Compound & Space group & System & Functional & Remark & Result \\
\hline
Al₂CS & P4̄m2, no. 115 & substitutional mercury impurity at the aluminum site (Hg_Al), substituted fraction x = 1/16 & revTPSS & - & net spin magnetic moment per cell 1 μ_B; largest atomic spin magnetic moment 0.151 μ_B \\
α-MoNiO₄ & C2/m, no. 12 & substitutional zirconium impurity at the molybdenum site (Zr_Mo) (site 2 of 2), substituted fraction x = 1/4 & PBEsol & - & net spin magnetic moment per cell 6 μ_B; largest atomic spin magnetic moment 1.510 μ_B \\
MnTe & I-4m2 & Bi substituting for Te, 1 in 16 & TASK & doubtful & net spin magnetic moment per cell 1 μ_B \\
AlInN₂ & Pmm2, no. 25 & substitutional cadmium impurity at the indium site (Cd_In) (site 1 of 2), substituted fraction x = 1/12 & HLE16 & - & net spin magnetic moment per cell 0.998 μ_B; largest atomic spin magnetic moment 0.295 μ_B \\
RaCuB2O5 & C2 & Al substituting for Cu, 12.5% Al & r2SCAN & - & net spin magnetic moment per cell 6 μ_B; largest atomic spin magnetic moment 0.645 μ_B \\
Ta₂SrBa₃O₉ & P3̄m1, no. 164 & substitutional rubidium impurity at the barium site (Rb_Ba) (12-fold site), 11.1% Rb doping & r²SCAN+rVV10 & - & net spin magnetic moment per cell 1 μ_B; largest atomic spin magnetic moment 0.116 μ_B \\
AgBaI₃ & C2/m, no. 12 & neutral barium vacancy (V_Ba), 30-atom supercell & r2SCAN & doubtful: the moment doesn't fit the electron count, so bands are partly filled on this k-mesh & net spin magnetic moment per cell 1.258 μ_B; largest atomic spin magnetic moment 0.223 μ_B \\
orthorhombic MgGeN₂ & - & substitutional cadmium impurity at the germanium site (Cd_Ge), substituted fraction x = 1/8 & LDA & - & net spin magnetic moment per cell 2 μ_B; largest atomic spin magnetic moment 0.444 μ_B \\
CsRbK2Cl4 & P2/m & neutral Cl interstitial, 32-atom cell & MS-B86bl & - & net spin magnetic moment per cell 1 μ_B; largest atomic spin magnetic moment 0.415 μ_B \\
NaMgAsO4 & I-4 & Ge substituting for As, 1 in 5 & MVS & - & net spin magnetic moment per cell 1.003 μ_B; largest atomic spin magnetic moment 0.205 μ_B \\
TiMnInS₃ & Cmcm, no. 63 & neutral indium self-interstitial (Inᵢ), 36-atom supercell & HSE06 & not the ground state; doubtful: the cells may be in different spin or electronic states, so their differences needn't come from the stated change & net spin magnetic moment per cell 12.97 μ_B \\
CrMnO4 & Cmcm & In substituting for Cr, 1 in 6 & PBEsol & not the ground state; doubtful: the moment doesn't fit the electron count, so bands are partly filled on this k-mesh & net spin magnetic moment per cell 26.79 μ_B; largest atomic spin magnetic moment 3.395 μ_B \\